BaLaFeO₄ [I4mm, tetragonal] by HSE06 => calculated Eg (direct) 3.49 eV
Cs3WH8 [I-42m] by r2SCAN => calculated Eg (direct) 1.77 eV, calculated Eg^SOC 1.66 eV
ScPaS3 [Cmcm] by HSE06 => calculated Eg (direct) 0.84 eV
Ta₄Pt₅Sn₅ [I4̄, tetragonal] by HSE06 => calculated Eg (direct) 1.91 eV, calculated Eg^SOC 1.42 eV, calculated smallest direct gap including spin–orbit coupling (SOC) 1.84 eV
ordered VI₀.₅Br₂.₅ [P1, triclinic] by HSE06 => calculated Eg (direct) 2.28 eV, calculated Eg^SOC 2.16 eV
Cs₃BAs₂ [C2/c, monoclinic] by HSE06 => calculated Eg (direct) 2.39 eV, calculated Eg^SOC 2.26 eV; vs experiment: Cs3BAs2 (monoclinic): band gap = 1.8 eV (single crystal)
Cs₂SrI₂Cl₂ [I4/mmm, tetragonal] by r2SCAN+rVV10 => calculated Eg (direct) 4.79 eV, calculated Eg^SOC 4.49 eV
GePO₃F [P2₁/c, monoclinic] by HSE06 => calculated Eg (direct) 5.41 eV, calculated Eg^SOC 5.41 eV
LiHfRhSn [F4̄3m, cubic] by r2SCAN => calculated Eg (direct) 2.02 eV, calculated Eg^SOC 1.43 eV
BaThAs2 [R-3m] by HSE06 => calculated Eg (direct) 0.95 eV, calculated Eg^SOC 0.51 eV, calculated smallest direct gap including spin–orbit coupling (SOC) 0.73 eV
Fr₂TiS₃ [Cmcm, orthorhombic] by r2SCAN+rVV10 => calculated Eg (direct) 1.57 eV, calculated Eg^SOC 1.57 eV, calculated smallest direct gap including spin–orbit coupling (SOC) 1.57 eV
Ac₂UNpO₈ [P1̄, triclinic] by HSE06 => calculated Eg (direct) 2.72 eV
AgCoF₃ [P1̄, triclinic] by r2SCAN+U => calculated Eg (direct) 1.95 eV
NaGeVSe₃ [P2₁/m, monoclinic] by r2SCAN+rVV10 => calculated Eg (direct) 0.29 eV
NH4CaBr3 [Pnma] by HSE06 => calculated Eg (direct) 5.53 eV, calculated Eg^SOC 5.44 eV
Ca₂MgH₆ [P3̄m1, trigonal] by HSE06 => calculated Eg (direct) 3.64 eV, calculated Eg^SOC 2.93 eV